Simulation summary

compound  symmetry  case  theory  polycrystalline transverse sound velocity [km s⁻¹]  Θ_D (elastic) [K]
orthorhombic MnFePtPd  Imm2  same cell size and shape as MnFePtNi  PBEsol  2.974  431.2